With r²SCAN ΔSCF on r²SCAN+rVV10 geometries, we obtain for a surface Cu atom (bonded to 8 Cu, and to O of the adsorbate; level with the adsorbate-free surface's top heavy atom; one of 4 alike) beside intact adsorbed Mo(CO)6 on clean Cu(100) (at a coverage of 0.99/nm²) (remark: its lab check passed, but had no case like this; at best metastable, as a reacted form is lower) an E_B(Cu 2p3/2) (E_F = 0, calibrated to one experimental line) of 932.49 eV, a Cu 2p3/2 core-level shift with respect to the substrate line of -0.32 eV, a Cu 2p3/2 initial-state shift vs. the substrate line of -0.54 eV and a final-state term of ΔE_B(Cu 2p3/2) relative to the substrate peak of 0.22 eV.